We ran MS2 on ordered Ge0.2Si0.8 (Cm, no. 8) and found that its calculated widest gap near the Fermi level is 1.120 eV and its calculated gap between filled and empty levels is 1.120 eV. In experiments on Ge0.2Si0.8 (alloy, amorphous), the optical gap is 1.62 eV (film, hydrogenated (a-Si1-xGex:H), glow discharge).